Formula & Case & Method & Remark & Result \\
\hline
B–Ga pair (neutral atoms, isolated) & lowest state found, E_int/V_nn, with V_nn the nuclear repulsion energy & scalar-relativistic r²SCAN & not checked against measurements & screening function (0.35 Å apart) 0.139; screening function (0.4 Å apart) 0.115; screening function (0.45 Å apart) 0.0946; screening function (0.5 Å apart) 0.0770; screening function (0.6 Å apart) 0.0505; screening function (0.7 Å apart) 0.0342 \\
Ge–Pt pair (neutral atoms, isolated) & lowest state found, E_int/V_nn, with V_nn the nuclear repulsion energy & scalar-relativistic r²SCAN & not checked against measurements & screening function (0.8 Å apart) 0.0113; screening function (0.9 Å apart) 0.00779 \\
Co–Cu pair (neutral atoms, isolated) & lowest state found, E_int/V_nn, with V_nn the nuclear repulsion energy & scalar-relativistic r²SCAN & not checked against measurements; r2SCAN's free Co atom has a configuration that isn't the lowest in CCSD(T) & screening function (0.9 Å apart) 0.0104; screening function (1 Å apart) 0.00695; screening function (1.1 Å apart) 0.00460; screening function (1.2 Å apart) 0.00304; screening function (1.3 Å apart) 0.00201; screening function (1.4 Å apart) 0.00127 \\
Zr–Ba pair (neutral atoms, isolated) & lowest state found, E_int/V_nn, with V_nn the nuclear repulsion energy & scalar-relativistic r²SCAN & not checked against measurements; r2SCAN's free Zr atom has a configuration that isn't the lowest in CCSD(T) & screening function (1.8 Å apart) 0.000607; screening function (2 Å apart) 0.000247; screening function (2.2 Å apart) 5.94e-05; screening function (2.4 Å apart) -4.39e-05; screening function (2.6 Å apart) -9.44e-05 \\
Al–Ar pair (neutral atoms, isolated) & lowest state found, E_int/V_nn, with V_nn the nuclear repulsion energy & scalar-relativistic r²SCAN & not checked against measurements & screening function (0.125 Å apart) 0.434; screening function (0.15 Å apart) 0.381; screening function (0.2 Å apart) 0.294; screening function (0.25 Å apart) 0.231; screening function (0.3 Å apart) 0.188; screening function (0.35 Å apart) 0.158 \\
an isolated pair of neutral Si and Sn atoms & lowest electronic state found, the interaction energy over the bare nuclei's repulsion & scalar-relativistic r²SCAN & not checked against measurements & screening function (0.7 Å apart) 0.0328; screening function (0.8 Å apart) 0.0228; screening function (0.9 Å apart) 0.0157; screening function (1 Å apart) 0.0109; screening function (1.1 Å apart) 0.00774; screening function (1.2 Å apart) 0.00555 \\
P–Ba pair (neutral atoms, isolated) & lowest state found, E_int/V_nn, with V_nn the nuclear repulsion energy & scalar-relativistic r²SCAN & not checked against measurements & screening function (0.6 Å apart) 0.0437; screening function (0.7 Å apart) 0.0308; screening function (0.8 Å apart) 0.0224; screening function (0.9 Å apart) 0.0171; screening function (1 Å apart) 0.0133; screening function (1.1 Å apart) 0.0101 \\
an isolated pair of neutral C and Ni atoms & lowest electronic state found, the interaction energy over the bare nuclei's repulsion & scalar-relativistic r²SCAN & not checked against measurements & screening function (1.4 Å apart) -0.00180 \\
B–Zr pair (neutral atoms, isolated) & lowest state found, E_int/V_nn, with V_nn the nuclear repulsion energy & scalar-relativistic r²SCAN & not checked against measurements; r2SCAN's free Zr atom has a configuration that isn't the lowest in CCSD(T) & screening function (1.3 Å apart) 0.00285; screening function (1.4 Å apart) 0.00134; screening function (1.5 Å apart) 0.000250; screening function (1.6 Å apart) -0.000517; screening function (1.8 Å apart) -0.00141 \\
Ba–Ir pair (neutral atoms, isolated) & lowest state found, E_int/V_nn, with V_nn the nuclear repulsion energy & scalar-relativistic r²SCAN & not checked against measurements; lacks spin-orbit coupling, which matters here & screening function (1.2 Å apart) 0.00245; screening function (1.3 Å apart) 0.00163; screening function (1.4 Å apart) 0.00106; screening function (1.5 Å apart) 0.000662; screening function (1.6 Å apart) 0.000381; screening function (1.8 Å apart) 5.31e-05 \\
free pair of neutral xenon atoms & lowest state found, E_int/V_nn, with V_nn the nuclear repulsion energy & scalar-relativistic r²SCAN & this method missed its lab check on noble gases' repulsion below 80 eV & screening function (3.75 Å apart) 6.34e-06; screening function (4 Å apart) 1.81e-06 \\
an isolated pair of neutral Al and Sn atoms & lowest electronic state found, the interaction energy over the bare nuclei's repulsion & scalar-relativistic r²SCAN & not checked against measurements & screening function (0.2 Å apart) 0.245; screening function (0.25 Å apart) 0.189; screening function (0.3 Å apart) 0.151; screening function (0.35 Å apart) 0.122; screening function (0.45 Å apart) 0.0801; screening function (0.5 Å apart) 0.0656 \\